{"compound": "A15 Ta3Pt", "method": "PET-OMAD-S (machine-learned potential)", "bulk modulus [GPa]": 225}